* aqueous Si-O scission with the HF/H₃O⁺ pair as the etchant (Si(OSiH₃)(OH)F-OSiH₃ cluster for SiO₂), with 3 extra water molecules treated explicitly, 1 mol L⁻¹ preassembled etchant, via an associative pathway: ωB97M-V/C-PCM//B3LYP-D4 (remark: this method missed its lab check) Gibbs energy of activation at 25 °C taken as the largest increase from the reactants or any preceding minimum 69.6 kJ/mol, log10 of the pseudo-first-order Eyring rate constant per bond in s⁻¹ at 25 °C and 1 mol/L preassociated etchant 0.6
* the aqueous cleavage of the Si-N bond of Si(NH2)2(OH)-NHSiH3 (a cluster model of silicon nitride) by H2F3⁻, 3 further explicit waters, etchant at 1 mol/L, an alternative to the lowest path found, associative path: r²SCAN-D4/SMD//B3LYP-D4 (remark: this method missed its lab check; ωB97M-V's Si-N barriers are far below those from measured etch rates) Gibbs energy of activation at 25 °C taken as the largest increase from the reactants or any preceding minimum 42.4 kJ/mol
* HF₂⁻ attack on the H-rich nitride or polysilazane model cluster SiH(NH₂)₂-NHSiH₃ in water with rupture of the Si–N bond, 3 additional explicit water molecules, 1 M etchant, associative pathway, not the lowest path found: PBE0-D3(BJ)/SMD//B3LYP-D4 (remark: this method missed its lab check; ωB97M-V's Si-N barriers are far below those from measured etch rates) Gibbs energy of activation at 25 °C taken as the largest increase from the reactants or any preceding minimum 77.5 kJ/mol
* aqueous cleavage of the Si-H bond of Si(OSiH3)3-H (a cluster model of silicon's native oxide) by water (helped by HF), 3 additional explicit H₂O, etchant at 1 mol L⁻¹, associative reaction path: LC-ωPBE-D3(BJ)/SMD//B3LYP-D4 (remark: this method missed its lab check) Gibbs energy of activation at 25 °C taken as the largest increase from the reactants or any preceding minimum 113.4 kJ/mol, log10 of the Eyring rate constant per bond (s⁻¹) at 25 °C and 1 M etchant -7.1
* the aqueous cleavage of the Si-O bond of Si(OH)2-O in the ring Si(OH)2O(SiH2O) (a cluster model of strained SiO2) by H3PO4, 3 further explicit waters, etchant at 1 mol/L, associative path: r²SCAN-D4/SMD//B3LYP-D4 (remark: this method missed its lab check) Gibbs energy of activation at 25 °C taken as the largest increase from the reactants or any preceding minimum 25.0 kJ/mol, log10 of the Eyring rate constant per bond (s⁻¹) at 25 °C and 1 M etchant 8.4
* the aqueous cleavage of the Si-Si bond of Si(OH)3-SiH3 (a cluster model of silicon) by OH⁻, no further explicit waters, etchant at 1 mol/L, associative path: ωB97M-V/SMD//B3LYP-D4 (remark: this method missed its lab check; with so few waters the separated reactants lie too high, so the etchant seems too reactive) Gibbs energy of activation at 25 °C taken as the largest increase from the reactants or any preceding minimum 52.7 kJ/mol, log10 of the Eyring rate constant per bond (s⁻¹) at 25 °C and 1 M etchant 3.6
* the aqueous cleavage of the Si-O bond of Si(OH)3-OB(OH)3⁻ (a cluster model of borosilicate glass) by HF with H3O⁺, 3 further explicit waters, etchant at 1 mol/L, its parts already together, an alternative to the lowest path found, associative path: PBE0-D3(BJ)/SMD//B3LYP-D4 (remark: this method missed its lab check) Gibbs energy of activation at 25 °C taken as the largest increase from the reactants or any preceding minimum 61.6 kJ/mol
* aqueous cleavage of the Si-H bond of Si(OSiH3)3-H (a cluster model of silicon's native oxide) by water (helped by F⁻), 3 additional explicit H₂O, etchant at 1 mol L⁻¹, associative reaction path: ωB97M-V/SMD//B3LYP-D4 (remark: this method missed its lab check) Gibbs energy of activation at 25 °C taken as the largest increase from the reactants or any preceding minimum 92.2 kJ/mol, log10 of the Eyring rate constant per bond (s⁻¹) at 25 °C and 1 M etchant -3.4, common logarithm of the per-bond second-order rate constant k2 in L mol⁻¹ s⁻¹ (Eyring theory, 25 °C, infinite dilution) -3.4
* oxidation of the Si-Si bond in the silicon cluster model Si(SiH₃)₂(OH)-SiH₃ by aqueous H₂O₂/NH₃, +3 explicit H2O, [preassociated etchant] = 1 M, stepwise oxidation: r²SCAN-D4/SMD//B3LYP-D4 (remark: this method missed its lab check) Gibbs energy of activation at 25 °C taken as the largest increase from the reactants or any preceding minimum 45.2 kJ/mol, log10 of the pseudo-first-order Eyring rate constant per bond in s⁻¹ at 25 °C and 1 mol/L preassociated etchant 4.9
* aqueous Nb-O scission with the HF/H₃O⁺ pair as the etchant (NbO(OH)₂-ONbO(OH)₂ cluster for Nb₂O₅), 3 further explicit waters, etchant at 1 mol/L, its parts already together, a second alternative to the lowest path found, a path on which the metal first binds the new group: ωB97M-V/C-PCM//B3LYP-D4 (remark: this method missed its lab check; rough, as a constrained structure stands in for a saddle; the metal has fewer neighbors than in many solids, so may react far more easily than its film; the metal may hold too few waters; ωB97M-V's barriers on metals are below measured ones; forms with a further bridge, which can be much lower, were left out) Gibbs energy of activation at 25 °C taken as the largest increase from the reactants or any preceding minimum 72.9 kJ/mol
* oxidation of the Si-Si bond in the silicon cluster model Si(SiH₃)₂(OH)-SiH₃ by H₂O₂ in aqueous solution, microsolvated by 6 additional H2O, c(etchant) = 1 mol/L, oxidation in multiple steps: ωB97M-V/SMD//B3LYP-D4 (remark: this method missed its lab check) Gibbs energy of activation at 25 °C taken as the largest increase from the reactants or any preceding minimum 87.7 kJ/mol, log10 of the Eyring rate constant per bond (s⁻¹) at 25 °C and 1 M etchant -2.6, common logarithm of the per-bond second-order rate constant k2 in L mol⁻¹ s⁻¹ (Eyring theory, 25 °C, infinite dilution) -2.6
* wet-chemical oxidation by aqueous HO₂⁻ of the Ge-H bond in GeH₃-H, extra explicit H2O: 3, etchant: 1 mol/L, mechanism: one-step oxidation: LC-ωPBE-D3(BJ)/SMD//B3LYP-D4 (remark: this method missed its lab check; ωB97M-V's barriers for Ge and SiGe are far above those from measured etch rates) Gibbs energy of activation at 25 °C taken as the largest increase from the reactants or any preceding minimum 163.2 kJ/mol, log10 of the Eyring rate constant per bond (s⁻¹) at 25 °C and 1 M etchant -15.8
* the aqueous cleavage of the Si-O bond of Si(OH)F2-OH by HF, 3 further explicit waters, etchant at 1 mol/L, associative path: r²SCAN-D4/SMD//B3LYP-D4 (remark: this method missed its lab check) Gibbs energy of activation at 25 °C taken as the largest increase from the reactants or any preceding minimum 25.7 kJ/mol, log10 of the Eyring rate constant per bond (s⁻¹) at 25 °C and 1 M etchant 8.3
* the aqueous oxidation of the Si-Si bond of Si(OH)3-SiH2BH3⁻ (a cluster model of boron-doped silicon) by peracetic acid, 3 further explicit waters, etchant at 1 mol/L, one-step oxidation: PBE0-D3(BJ)/SMD//B3LYP-D4 (remark: this method missed its lab check) Gibbs energy of activation at 25 °C taken as the largest increase from the reactants or any preceding minimum 79.8 kJ/mol, log10 of the Eyring rate constant per bond (s⁻¹) at 25 °C and 1 M etchant -1.2
* aqueous Sn-O scission with HF as the etching species (Sn(OH)₃-OSn(OH)₃ cluster for SnO₂), 4 additional explicit waters, etchant concentration 1 mol L⁻¹, via initial coordination of the entering ligand to the metal, not the lowest route located: LC-ωPBE-D3(BJ)/SMD//B3LYP-D4 (remark: this method missed its lab check; the metal has fewer neighbors than in many solids, so may react far more easily than its film; the metal may hold too few waters; ωB97M-V's barriers on metals are below measured ones; forms with a further bridge, which can be much lower, were left out) Gibbs energy of activation at 25 °C taken as the largest increase from the reactants or any preceding minimum 60.8 kJ/mol
* the aqueous cleavage of the Si-N bond of Si(NH2)3-NHBH2 (a cluster model of SiBN) by HF, 3 further explicit waters, etchant at 1 mol/L, associative path: DLPNO-CCSD(T)/CBS//B3LYP-D4 plus ωB97M-V/SMD solvation (remark: this method missed its lab check; probably overstates the barrier, as another protonated group would leave first; ωB97M-V's Si-N barriers are far below those from measured etch rates) ΔG‡ at 25 °C (maximum rise in G from the reactants or any prior on- or off-path minimum) 99.3 kJ/mol, log10 of the Eyring rate constant per bond (s⁻¹) at 25 °C and 1 M etchant -4.6
* Ge–Si bond cleavage in GeH₃-SiH₃ (a cluster model of SiGe) by F⁻ in aqueous solution, 3 extra explicit H2O, [etchant] = 1 M, direct, adduct-free alternative to the lowest pathway found: LC-ωPBE-D3(BJ)/SMD//B3LYP-D4 (remark: this method missed its lab check; ωB97M-V's barriers for Ge and SiGe are far above those from measured etch rates) Gibbs energy of activation at 25 °C taken as the largest increase from the reactants or any preceding minimum 188.8 kJ/mol
* Si–Si bond-breaking reaction between HF₂⁻ and Si(GeH₃)(SiH₃)(OH)-SiH₃, a cluster model for SiGe, in water, 3 additional explicit water molecules, 1 M etchant, associative pathway, not the lowest path found: LC-ωPBE-D3(BJ)/SMD//B3LYP-D4 (remark: this method missed its lab check) Gibbs energy of activation at 25 °C taken as the largest increase from the reactants or any preceding minimum 102.2 kJ/mol
* aqueous cleavage of the Si-N bond of Si(NHSiH3)2(OH)-NHSiH3 (a cluster model of silicon nitride) by NH2OH (by its O), 3 additional explicit H₂O, etchant at 1 mol L⁻¹, associative reaction path: PBE0-D3(BJ)/SMD//B3LYP-D4 (remark: this method missed its lab check; ωB97M-V's Si-N barriers are far below those from measured etch rates) Gibbs energy of activation at 25 °C taken as the largest increase from the reactants or any preceding minimum 58.2 kJ/mol, log10 of the Eyring rate constant per bond (s⁻¹) at 25 °C and 1 M etchant 2.6
* H₃PO₄ attack in water that cleaves the Si–N bond at the Si(OH)-NH corner of a Si₄(NH)₆ cage (a model of silicon nitride with the other corners H-capped), 3 additional explicit H₂O, etchant at 1 mol L⁻¹, associative reaction path: ωB97M-V/C-PCM//B3LYP-D4 (remark: this method missed its lab check; ωB97M-V's Si-N barriers are far below those from measured etch rates) Gibbs energy of activation at 25 °C taken as the largest increase from the reactants or any preceding minimum 13.2 kJ/mol, log10 of the Eyring rate constant per bond (s⁻¹) at 25 °C and 1 M etchant 10.5
* aqueous-phase silicon–oxygen bond scission by HF in silicon oxynitride modeled as the Si(NH₂)₃-OSiH₃ cluster, 3 additional explicit H₂O, etchant at 1 mol L⁻¹, associative reaction path: ωB97M-V/SMD//B3LYP-D4 (remark: this method missed its lab check; probably overstates the barrier, as another protonated group would leave first) ΔG‡ at 25 °C (maximum rise in G from the reactants or any prior on- or off-path minimum) 74.7 kJ/mol, log10 of the Eyring rate constant per bond (s⁻¹) at 25 °C and 1 M etchant -0.3, common logarithm of the per-bond second-order rate constant k2 in L mol⁻¹ s⁻¹ (Eyring theory, 25 °C, infinite dilution) 7.4
* aqueous cleavage of the Ge-Ge bond of GeH2(GeH3)-GeH3 (a cluster model of germanium) by acid hydrolysis with H3O⁺, 3 further explicit waters, etchant at 1 mol/L, an alternative to the lowest path found, dissociative path: LC-ωPBE-D3(BJ)/SMD//B3LYP-D4 (remark: this method missed its lab check; rough, as a constrained structure stands in for a saddle; ωB97M-V's barriers for Ge and SiGe are far above those from measured etch rates) Gibbs energy of activation at 25 °C taken as the largest increase from the reactants or any preceding minimum 200.7 kJ/mol
* aqueous cleavage of the Ge-O bond of GeH3-OH by H2O2 (keeping its O-O bond), 3 additional explicit H₂O, etchant at 1 mol L⁻¹, associative reaction path: ωB97M-V/C-PCM//B3LYP-D4 (remark: this method missed its lab check) Gibbs energy of activation at 25 °C taken as the largest increase from the reactants or any preceding minimum 94.6 kJ/mol, log10 of the Eyring rate constant per bond (s⁻¹) at 25 °C and 1 M etchant -3.8
* HF attack in water that cleaves the Si–N bond at the SiH-NH corner of a Si₄(NH)₆ cage (a model of silicon nitride with the other corners H-capped), 3 additional explicit H₂O, etchant at 1 mol L⁻¹, associative reaction path: LC-ωPBE-D3(BJ)/SMD//B3LYP-D4 (remark: this method missed its lab check; ωB97M-V's Si-N barriers are far below those from measured etch rates) Gibbs energy of activation at 25 °C taken as the largest increase from the reactants or any preceding minimum 16.8 kJ/mol, log10 of the Eyring rate constant per bond (s⁻¹) at 25 °C and 1 M etchant 9.8
* H₂PO₄⁻-mediated Ga–N bond scission in the GaN model cluster Ga(OH)₂(H₂O)-NHGa(OH)₂(H₂O) in water, 3 added explicit waters, c(etchant) = 1 mol/L, via initial addition of the new group to the metal: ωB97M-V/SMD//B3LYP-D4 (remark: this method missed its lab check; the metal has fewer neighbors than in many solids, so may react far more easily than its film; the metal may hold too few waters; ωB97M-V's barriers on metals are below measured ones; forms with a further bridge, which can be much lower, were left out) Gibbs energy of activation at 25 °C taken as the largest increase from the reactants or any preceding minimum 56.9 kJ/mol, log10 of the Eyring rate constant per bond (s⁻¹) at 25 °C and 1 M etchant 2.8
* the aqueous cleavage of the Ge-S bond of GeH2(OH)-SGeH3 (a cluster model of GeS2) by OH⁻, 3 further explicit waters, etchant at 1 mol/L, associative path: PBE0-D3(BJ)/SMD//B3LYP-D4 (remark: this method missed its lab check) Gibbs energy of activation at 25 °C taken as the largest increase from the reactants or any preceding minimum 48.6 kJ/mol, log10 of the Eyring rate constant per bond (s⁻¹) at 25 °C and 1 M etchant 4.3
* aqueous cleavage of the Ge-S bond of Ge(OH)3-SGeH3 (a cluster model of sulfur-passivated germanium) by H2O2 (keeping its O-O bond), 3 additional explicit H₂O, etchant at 1 mol L⁻¹, associative reaction path: LC-ωPBE-D3(BJ)/SMD//B3LYP-D4 (remark: this method missed its lab check) Gibbs energy of activation at 25 °C taken as the largest increase from the reactants or any preceding minimum 104.8 kJ/mol, log10 of the Eyring rate constant per bond (s⁻¹) at 25 °C and 1 M etchant -5.6
* aqueous cleavage of the Si-N bond of Si(NH2)2F-NHSiH3 (a cluster model of silicon nitride) by H2O2 (keeping its O-O bond), 3 additional explicit water molecules, 1 M etchant, associative pathway, not the lowest path found: LC-ωPBE-D3(BJ)/SMD//B3LYP-D4 (remark: this method missed its lab check; a structure keeps a stray imaginary mode; ωB97M-V's Si-N barriers are far below those from measured etch rates) Gibbs energy of activation at 25 °C taken as the largest increase from the reactants or any preceding minimum 50.7 kJ/mol
* rupture of the Si–N linkage upon HF₂⁻ attack on Si(NH₂)₃–NHSiF₃ (a molecular model of silicon nitride) in aqueous media, 3 additional explicit H₂O, etchant at 1 mol L⁻¹, associative reaction path: ωB97M-V/SMD//B3LYP-D4 (remark: this method missed its lab check; probably overstates the barrier, as another protonated group would leave first; ωB97M-V's Si-N barriers are far below those from measured etch rates) Gibbs energy of activation at 25 °C taken as the largest increase from the reactants or any preceding minimum 78.2 kJ/mol, log10 of the Eyring rate constant per bond (s⁻¹) at 25 °C and 1 M etchant -0.9, common logarithm of the per-bond second-order rate constant k2 in L mol⁻¹ s⁻¹ (Eyring theory, 25 °C, infinite dilution) 4.9
* cleavage of the Ge–Ge bond in the Ge cluster model GeHF₂-GeH₃ by aqueous HF₂⁻, 3 additional explicit water molecules, 1 M etchant, associative pathway, not the lowest path found: ωB97M-V/SMD//B3LYP-D4 (remark: this method missed its lab check; rough, as a constrained structure stands in for a saddle; ωB97M-V's barriers for Ge and SiGe are far above those from measured etch rates) Gibbs energy of activation at 25 °C taken as the largest increase from the reactants or any preceding minimum 135.3 kJ/mol
* hydrolytic cleavage of the Si-Si bond of Si(OH)₃-SiH₃ in liquid water (cluster model for Si), pure water, 4 explicit water molecules added, via the associative pathway: PBE0-D3(BJ)/SMD//B3LYP-D4 (remark: this method missed its lab check) Gibbs energy of activation at 25 °C taken as the largest increase from the reactants or any preceding minimum 88.6 kJ/mol, base-10 logarithm of the per-bond Eyring rate (s⁻¹) in neat water at 25 °C -2.7
* the aqueous cleavage of the Ge-Si bond of Ge(SiH3)(OH)2-SiH3 (a cluster model of SiGe) by HF with acetic acid, 3 further explicit waters, etchant at 1 mol/L, its parts already together, an alternative to the lowest path found, associative path: r²SCAN-D4/SMD//B3LYP-D4 (remark: this method missed its lab check; rough, as a constrained structure stands in for a saddle; ωB97M-V's barriers for Ge and SiGe are far above those from measured etch rates) Gibbs energy of activation at 25 °C taken as the largest increase from the reactants or any preceding minimum 138.4 kJ/mol